formula	functional	remark	hopping barrier on the upper terrace [eV]	hopping barrier along the step's foot [eV]	barrier for descending the step by a hop, from its upper edge [eV]	Ehrlich-Schwoebel barrier by a hop (descent saddle less terrace saddle) [eV]	barrier for descending the step by exchange, from its upper edge [eV]	Ehrlich-Schwoebel barrier by exchange (descent saddle less terrace saddle) [eV]
single Cu adatom at an Ag-substituted A-type step of Cu(111), with every second edge atom replaced by Ag	r²SCAN+rVV10	this method missed its lab check on barriers; the added element's arrangement is assumed	0.064	0.299	0.812	0.681	0.309	0.178